r²SCAN+U run on magnesium vanadium oxide (MgVO3) in P-1 finished: computed band gap = 1.51 eV
r²SCAN+U run on aluminum vanadium oxide (AlV3O9) in C2/c, neutral vacant vanadium site, V-rich finished: formation energy = 10.71 eV